At the PBEsol level, tetragonal Pr2NiO4 in I4/mmm shows a formation energy per atom of -2.80 eV/atom.
According to r²SCAN+D3(BJ), trigonal InGaAlSb3 in P3m1 has a polycrystalline shear modulus in the Voigt-Reuss-Hill approximation of 26.84 GPa, a VRH Young's modulus of 68.57 GPa, a stiffness matrix element C11 of 90.15 GPa, a stiffness matrix element C12 of 35.51 GPa and a stiffness matrix element C13 of 26.81 GPa.
At the HSE06@PBE level, cubic CsRbZrCl6 in F-43m (-0.8% uniaxial strain along [110]) shows a calculated E_g^dir of 5.358 eV.
At the PBEsol level, orthorhombic Ga3AlP3Sb in Pmm2 (remark: doubtful) shows an average electron effective mass of 0.17 mₑ.
According to PBE, cubic Mg7V in Fm-3m (remark: not the ground state) has a B_0 of 40 GPa.
At the PET-OMat-S (machine-learned potential) level, monoclinic Y2Sc2InN5 in Cm shows a lowest q = 0 optical phonon frequency ν_opt (minus sign if imaginary) of 109.3 cm-1.
According to PBEsol, a sheet of Sb2Se3 has a mean nearest-neighbour distance of 2.815 angstrom, a height difference Δz between the highest and lowest atoms of 6.842 angstrom, a unit-cell parameter a of 3.989 angstrom and a first-shell ⟨d⟩ at the Se site of 2.871 angstrom.
At the PBEsol level, monoclinic TiMnS4 in P21/c shows a formation energy per atom of -0.76 eV/atom.